Calculated properties

Formula; Space group; Method; Computed energy gap [eV]
cubic Mg6GeO8; No. 225; r2SCAN meta-GGA; 5.2
tetragonal Bi2K4H; No. 135; HSE06 hybrid DFT; 0.0
Ti2GeO6; Pbcn; HSE06 hybrid DFT; 4.0
Rb3LuH6; P21/c; HSE06 hybrid DFT; 4.2
rhombohedral Sn7Ge24MoSbTe31; No. 160; HSE06 hybrid DFT; 0.1
monoclinic Al2CaO4; No. 11; PBE0; 7.7
cubic PdBaGe; No. 198; r2SCAN meta-GGA; 0.0
TlIn11Si12Se36; P321; HSE06+D3; 1.3